When the reaction O-SiH(NMe2)2* + H → O-SiH(NMe2)(NMeCH2)* + H2 (hydrogen abstraction by a radical; following O-H* + SiH(NMe2)3 → O-SiH(NMe2)2* + HNMe2; the grafted Si is bonded to one O of the surface) on α-cristobalite SiO2(101) with 4.9 single silanols per nm² (1.63 nm² cell) is calculated with transition-state theory on RPBE//r2SCAN+rVV10 (remark: not checked against measurements), the log10 of the rate of crossing the barrier in s⁻¹ (from the gas at 1 Torr, per free site, 100 °C) is 5.3, the log10 of the rate of crossing the barrier in s⁻¹ (from the gas at 1 Torr, per free site, 200 °C) is 5.3, the log10 of the rate of crossing the barrier in s⁻¹ (from the gas at 1 Torr, per free site, 300 °C) is 5.3 and the log10 of the rate of crossing the barrier in s⁻¹ (from the gas at 1 Torr, per free site, 400 °C) is 5.3.